DFT results

Q: What does r²SCAN give for the (10-10) surface of dhcp Al in P63/mmc (12.4 Å film) (remark: doubtful)?
A: The N(E) within ~0.2 eV of EF is 0.337 states/eV per atom.